Calculated properties

When dissociative ionization of gaseous Ge(NH2)3 by electron impact to give Ge(NH2)2 + NH2⁺ + 2 e⁻ is calculated with r2SCAN-D4//ωB97X-D3(BJ) (remark: not checked against measurements), the 0 K thermochemical threshold energy is 12.57 eV. We ran DFT (r2SCAN) on an O atom (bonded to 2 In and 1 Ga; 3.05 Å from the defect) at an O vacancy (charge 0; the missing O was bonded to 2 In and 1 Ga; nearest metals In at 1.7 Å, In at 1.7 Å, Ga at 2.6 Å, Ga at 3.1 Å and Ga at 3.3 Å) in amorphous In-Ga mixed oxide with a molar In-to-Ga ratio of 2:1 (remark: not checked against measurements; a learned potential made the glass; it may ionize in a larger cell; with the core hole its sign may differ) and found that its O 1s BE shift (initial state only) vs. mean O BE of the defect-free film is -0.34 eV and its initial-state ΔBE(O 1s) vs. the same atom without the defect is 0.01 eV. When the reaction O-SiMe2(NMe2)* + H → O-SiMe(NMe2)(CH2)* + H2 (hydrogen abstraction by a radical; following O-H* + SiMe2(NMe2)2 → O-SiMe2(NMe2)* + HNMe2; the grafted Si is bonded to one O of the surface) on α-cristobalite SiO2(101) with 4.9 single silanols per nm² (1.63 nm² cell) is calculated with rev-vdW-DF2//r2SCAN+rVV10 (remark: not checked against measurements), the activation energy from the adsorbed state is 0.22 eV, the E_TS relative to separated reactants is 0.13 eV, the E_b,rev referenced to the adsorbed products is 0.37 eV and the overall barrier height, largest energy difference between any state and a later, higher one, counting desorption is 0.22 eV. We ran LAK on r2SCAN geometries on an In atom (neighbours O at 2.10, 2.16, 2.22, 2.23, 2.24 and 2.27 Å; nearest metal Zn at 3.09 Å; 5.0 Å from the defect) at an O vacancy (charge +1; the missing O was bonded to 2 In, 1 Ga and 1 Zn; nearest metals Ga at 1.9 Å, Zn at 2.0 Å, In at 2.2 Å, In at 2.3 Å and In at 3.7 Å) in a-InGaZnO4 cooled at a rate of 270 × 10¹² K/s (remark: not checked against measurements; a learned potential made the glass; it may ionize in a larger cell; the isotropic part lacks core polarization; this form is never the stable one in HSE06) and found that its a_iso(¹¹⁵In) is 209 MHz, its smallest-magnitude principal value of the ¹¹⁵In hyperfine tensor is 205 MHz, its principal ¹¹⁵In hyperfine coupling constant of intermediate magnitude is 206 MHz and its strongest principal hyperfine coupling to the indium-115 nucleus is 216 MHz. When (001)-oriented polar orthorhombic Hf0.5Zr0.5O2 (space group Pca2_1) between short-circuited titanium-terminated TiN(111) electrodes (8 cation planes thick, ordered alloy, rock-salt TiN strained to fit the film, abrupt single-domain model, polarization counted from cubic fluorite, with 1 O added for each outermost cation at its top interface, polarized away from the top interface) is calculated with RPBE on r2SCAN+rVV10 geometries (remark: the same calculation in HSE06 missed its lab check; the film became distorted at an interface), the electron SBH at the interface on the tail side of the polarization vector is 1.31 eV, the electron barrier Φ_e at the interface with positive bound polarization charge is 0.39 eV, the hole Schottky barrier height with polarization pointing away from the interface is 2.79 eV and the hole injection barrier at the electrode to which the polarization points is 3.71 eV. We ran rev-vdW-DF2//r2SCAN+rVV10 on adsorbed WCl6 on a bare α-Al2O3 (0001) surface (0.73 intact molecules per nm²) (remark: not checked against measurements; at best metastable, as a reacted form is lower in r2SCAN+rVV10) and found that its adsorbate binding energy E_b (more negative = stronger binding) is -0.91 eV. We ran DFT (r2SCAN) on Ti on Hf's site next to interstitial O in monoclinic HfO2 (space group P21/c) (charge -2, on the O site with 3 Hf at 2.04 to 2.14 Å) (remark: such values missed their lab check) and found that its ΔE_B(O 1s) w.r.t. perfect bulk (initial-state approx., 1 atom, 5.6 Å from defect center) is -0.29 eV. We ran DFT-PBEsol on zinc and tantalum co-doped AlN, rocksalt phase, at 8.33% and 4.17% of the cation sites, respectively (σ = 0, single SQS configuration, Al42Zn4Ta2N48) (remark: not checked against measurements) and found that its lattice parameter a is 4.095 Å. When the reaction Si-O + NH3 → Si-NH2 + H-O of one molecule with one Si-O bond in amorphous Si4O5N2 (at one 1.65 Å bond picked for a low transition state, with the attacked Si bonded to 2 O and 2 N, and the leaving O to 2 Si at an angle of 91° to the bond) is calculated with PBE0-D3(BJ) on r2SCAN+rVV10 geometries (remark: not checked against measurements; a learned potential made the glass), the energy of the pre-reaction complex relative to the gas-phase molecule and the bare glass is -0.47 eV. We ran r2SCAN ΔSCF on a substitutional vanadium impurity at the Zr site in monoclinic ZrO2 (space group #14) (charge +1, atom: O with 3 Zr at 2.06 to 2.14 Å, 2.8 Å from the defect) (remark: such values missed their lab check) and found that its ΔE_B(O 1s) relative to the same site in the perfect lattice is -0.41 eV, its O 1s core-level shift with respect to the site-averaged pristine bulk value is -0.19 eV, its O 1s initial-state CLS vs. the equivalent site in defect-free bulk is -0.38 eV and its final-state contribution to the O 1s core-level shift relative to the same site in the perfect crystal is -0.03 eV. When Zr2Sb (space group #139) (geometry optimized at the r²SCAN level) is calculated with PBEsol + Boltzmann transport with a constant relaxation time (remark: the same calculation in r2SCAN missed its lab check on Hall coefficients for a constant mean free path; so anisotropic that a polycrystal's value can lie far from the mean), the ordinary low-field Hall coefficient R_H for B ∥ a at 295 K (negative for electrons) is 7.64 ×10⁻¹⁰ m³/C, the 295 K low-field ordinary Hall coefficient (B along c, electrons negative, holes positive) is 0.429 ×10⁻¹⁰ m³/C and the ordinary Hall coefficient R_0 in the weak-field limit at 295 K, averaged over directions (negative for electron-like carriers) is 5.24 ×10⁻¹⁰ m³/C. We ran DFT (r2SCAN) on a Zn atom (bonded to 4 O; 2.39 Å from the defect) at interstitial H (charge +1; as a hydroxyl; nearest metals Zn at 2.4 Å, In at 2.8 Å, Zn at 2.8 Å, Zn at 2.8 Å and In at 2.9 Å) in amorphous In-Zn mixed oxide with a molar In-to-Zn ratio of 1:5 (remark: such values missed their lab check; a learned potential made the glass; includes a lasting rearrangement of the glass) and found that its QCC C_Q for Zn-67 is 18.6 MHz and its asymmetry η_Q of the quadrupole coupling tensor is 0.79. When tetrakis(tert-butoxo)hafnium adsorbed on a full inhibitor layer of acetic acid (bound by AcOH + NH2* → C2H3O2* + NH3; 4.3 per nm²), less one molecule per cell, on amorphous Si3N4 surface with 4.3 NH2 nm⁻² and 4.3 NH nm⁻² (1.16 nm² surface unit cell, gas-phase pressure of 10 Pa) is calculated with transition-state theory on r2SCAN+rVV10 (remark: not checked against measurements; crowded by its periodic images; one patch of a glass that a learned potential made; the slab has a lower form; with estimated vibrations), the log10 of the equilibrium fractional coverage by the intact molecule at 250 °C, ignoring reactions is -8.6. We ran r2SCAN + a Boltzmann size-effect model on L10 PdZn (monocrystalline with (100) top facet, current flow in the plane of that facet and normal to [010], zero surface specularity) (remark: not checked against measurements; its bulk resistivity comes from a calculation that missed its lab check) and found that its square-wire resistivity at 295 K and 5 nm linewidth is 17.6 uOhm cm, its square-wire resistivity at 295 K and 10 nm linewidth is 10.3 uOhm cm and its square-wire resistivity at 295 K and 20 nm linewidth is 6.55 uOhm cm. When a substitutional F impurity at the O site in cubic Sc2O3 (space group #206) (global-minimum configuration found for each charge state) is calculated with hybrid DFT (HSE06) (remark: not checked against measurements), the minimum principal component of the elastic dipole tensor, charge state -1, Fermi level at the valence band maximum (positive for expansion) is 5.8 eV, the P_2 (principal elastic dipole components ordered P_1 ≤ P_2 ≤ P_3, positive = expansive), q = -1, E_F = E_VBM is 8.6 eV and the maximum eigenvalue of the elastic dipole tensor P_ij for q = -1 and E_F = E_VBM (positive = expansive) is 10.3 eV. We ran r2SCAN+rVV10 on a rocksalt MgO/BeO (111) superlattice (bilayer period of 4 + 2 cation planes, mechanically free, symmetry P1) (remark: not checked against measurements; the rock-salt cell is partly reconstructed; functionals give different space groups) and found that its average bond length d_av of Mg is 2.079 Å, its d_min of Mg bonds is 1.916 Å, its effective coordination number (ECoN) of Mg is 5.7, its maximum Mg displacement from the ideal position is 0.50 Å, its average bond length d_av of Be is 1.637 Å and its d_min of Be bonds is 1.467 Å. When gaseous RuOBr (name: bromooxoruthenium) is calculated with binary-encounter-Bethe (BEB) theory on Hartree-Fock orbitals with an ωB97M-V threshold (remark: not checked against measurements; its ionization threshold is unsure; Hartree-Fock's electronic state may differ from DFT's; a ground state's spin is unsure), the maximum total electron ionization cross section σ_max is 9.69 Å² and the E(σ_max) for electron-impact ionization is 75 eV. We ran harmonic transition-state theory on RPBE//rev-vdW-DF2 on the reaction MoH* + H* → Mo* + H2* on Mo(321) (remark: probably too high; no saddle, and the path may rise further) and found that its log10 of the site-normalized forward rate constant in s⁻¹ at unit coverages, 200 °C is 2.3, its log10 of the site-normalized forward rate constant in s⁻¹ at unit coverages, 300 °C is 4.5, its log10 of the site-normalized forward rate constant in s⁻¹ at unit coverages, 400 °C is 6.0 and its log10 of the backward rate constant in site⁻¹ s⁻¹ at 300 °C and unit coverages is 12.9. When substitutional Al next to substitutional Pt in diamond cubic Si (space group #227) (charge 0, spin 1/2, about C1 symmetry, nucleus: Si with 3 Si at 2.34 to 2.36 Å and 1 Al at 2.43 Å, 6.07 Å from the atom with the most spin) is calculated with PBEsol on HSE06 geometries (remark: the isotropic part lacks core polarization), the isotropic ²⁹Si hyperfine parameter A_iso is -25.6 MHz and the A_dip(²⁹Si) (A∥ = A_iso + 2A_dip) is -5.98 MHz. When the gas-phase reaction AuMe3(thf) → AuMe3 + THF (thf: tetrahydrofuran) is calculated with a collision-limit estimate on PBE0-D3(BJ) (remark: not checked against measurements), the upper limit of log10 k∞ (k∞ in s⁻¹) at 200 °C is 10.6, the upper limit of log10 k∞ (k∞ in s⁻¹) at 300 °C is 12.0 and the upper limit of log10 k∞ (k∞ in s⁻¹) at 400 °C is 12.9. When a Si atom (bonded to 3 O at 1.59 to 1.74 Å and 1 Si at 2.36 Å; 1.4 Å from the defect's centre; 2.9 Å into the amorphous SiO2 from the electrode's outer plane) at an O vacancy (3.8 Å into the amorphous SiO2 from the electrode's outer plane) in a stack of amorphous SiO2 film with TiN(001) top and bottom electrodes and 1.7 × 10¹⁴ cm⁻² of extra oxygen is calculated with r2SCAN ΔSCF (remark: atoms' shifts narrowly missed their lab check; one small model of the interface; the frozen core made Si's shifts 12% too large in test molecules), the Si 2p core-level shift relative to the same atom in the defect-free structure is -0.60 eV. When the reaction [VO(H3SiO4)(OH)(H2O)3]⁺ ⇌ [VO(H3SiO4)(OH)2] + 2 H2O + H⁺ in aqueous solution (ligand, in any protonation state: silicate) is calculated with LC-ωPBE-D3(BJ)/SMD//B3LYP-D4 with no outer waters and a literature proton hydration energy (remark: the same calculation in ωB97M-V/SMD missed its lab check; the method's mean absolute error on like measurements is 4.1 log units), the pKa (25 °C) is -9.2. When the gas-phase dissociative electron attachment e⁻ + SiI(OMe)2 → SiI(OMe) + OCH3⁻ is calculated with B2GP-PLYP-D3(BJ)//ωB97X-D3(BJ) (remark: not checked against measurements), the 0 K thermochemical threshold energy is 1.48 eV. When a pair of neutral B and Sr atoms in vacuum (lowest electronic state found, unrestricted calculation) is calculated with scalar-relativistic r2SCAN, the N_α − N_β at R = 0.4 Å is 1, the N_α − N_β at R = 0.45 Å is 1, the N_α − N_β at R = 0.5 Å is 1, the N_α − N_β at R = 0.6 Å is 1, the N_α − N_β at R = 0.7 Å is 1 and the N_α − N_β at R = 0.8 Å is 1.